Computed values

Formula, Space group, Case, Theory, Remark, Result
o-HfO2, "Pca21, orthorhombic", "(C_O–C_O) defect complex, charge -1, at a 4-fold site of O, C1 symmetry, local vibrational mode: the highest of 2, mainly a stretch of C-C", PBEsol at r2SCAN's lattice, "its lab check passed, but had no case like this", harmonic frequency 1078 cm⁻¹
GaN, -, "(P_N–Fe_Ga) defect complex, charge -1, Cs symmetry, local vibrational mode: the 3rd highest of 3, in a phonon gap", DFT-r2SCAN, "its lab check passed, but had no case like this", harmonic frequency 455 cm⁻¹
α-cristobalite SiO2(101) with 4.9 single silanols per nm², -, "band of the bend of OH bonded to Si (the higher in wavenumber of 2 such; one mode per cell) at the reacting site before the step Zn-O-H* + HfCl4 → Zn-O-HfCl3* + HCl (earlier: ZnMe2 binds at O-H and loses Me as CH4, then H2O replaces the grafted group's Me with OH, releasing CH4), 1.6 nm² cell", DFT-PBEsol, such values missed their lab check in r2SCAN+rVV10, harmonic vibrational frequency 1187 cm⁻¹
Si(001)-2×1 surface without adsorbates, -, "band of the Si-N stretch of NH2 bonded to Si (one mode per cell) at the reacting site after the step NH3(g) → NH2* + H* (at the two atoms of one dimer (bare Si and bare Si)), 2.4 nm² cell", r2SCAN+rVV10, the product may have lower forms, harmonic vibrational frequency 842 cm⁻¹; harmonic wavenumber with deuterium substituted for hydrogen 796 cm⁻¹
"OH/H-terminated GaAs(110) (one OH on each surface Ga, one H on each surface As)", -, "band of the O-H stretch of hydrogen-bonded OH bonded to Ga (one mode per cell) at the reacting site after the step O-H* + MoO2Cl2 → O-MoO2Cl* + HCl, 1.4 nm² cell", rev-vdW-DF2, the product may have lower forms, harmonic vibrational frequency 3487 cm⁻¹
bare Ir(111), -, "band of the symmetric Si-F stretch of F bonded to Si (one mode per cell) at the reacting site before the step F* + SiF3* → SiF4 (earlier: SiF4 dissociates at its bond to F), 1.0 nm² cell", rev-vdW-DF2, such values missed their lab check in r2SCAN+rVV10, harmonic vibrational frequency 771 cm⁻¹
A-La2O3, -, "(F_O–Al_La) defect complex, charge +1, at a 6-fold site of O, Cs symmetry, local vibrational mode: the 3rd highest of 4, mostly of atoms other than the defect's Al and F", RPBE at r2SCAN's lattice, "its lab check passed, but had no case like this", "harmonic vibrational frequency (70-site supercell, single k-point) 641 cm⁻¹"
hydroxylated (0001) surface of α-Al2O3 at a bridging OH coverage of 15.3 nm⁻², -, "band of the O-H stretch of weakly hydrogen-bonded OH bonded to two Al (the highest in wavenumber of 3 such; 2 modes per cell) at the reacting site after the step Ru(dmbd)(CO)3 → Ru(dmbd)(CO)2* + CO (dmbd = 2,3-dimethylbutadiene), 1.4 nm² cell", rev-vdW-DF2, such values missed their lab check in r2SCAN+rVV10; the product may have lower forms, mean harmonic wavenumber weighted by IR intensity 3728 cm⁻¹
bare Ru(0001), -, "band of the Ti-N stretch of N bonded to two C and Ti (one mode per cell) at the reacting site after the step Ti(NMe2)4 → Ti(NMe2)3* + NMe2*, 1.0 nm² cell", rev-vdW-DF2, such values missed their lab check in r2SCAN+rVV10; the product may have lower forms, harmonic vibrational frequency 546 cm⁻¹
bare β-Si3N4(0001), -, "band of the rock of CH3 bonded to Si (the 3rd highest in wavenumber of 3 such; one mode per cell) at the reacting site after the step SiMe3(NMe2) → SiMe3* + NMe2*, 1.5 nm² cell", rev-vdW-DF2, such values missed their lab check in r2SCAN+rVV10; the product may have lower forms, harmonic vibrational frequency 729 cm⁻¹
CaF2, Fm-3m, "O on F's site, charge -1, Td symmetry, local vibrational mode: the only one, 3-fold degenerate", RPBE at r2SCAN's lattice, -, harmonic frequency 483 cm⁻¹
"Si0.5Ge0.5(100), with OH on each dimer's Si and H on its Ge, on alternate sides of the row", -, "band of the antisymmetric C-H stretch of CH3 bonded to N (the lower in wavenumber of 2 such; 8 modes per cell) at the reacting site after the step O-H* + Hf(NMe2)4 → O-Hf(NMe2)3* + HNMe2, 1.2 nm² cell", r2SCAN+rVV10, one random arrangement of the alloy; the product may have lower forms, mean harmonic wavenumber weighted by IR intensity 2984 cm⁻¹; 0→1 transition wavenumber (Morse oscillator estimate) 2852 cm⁻¹; harmonic wavenumber with deuterium substituted for hydrogen 2210 cm⁻¹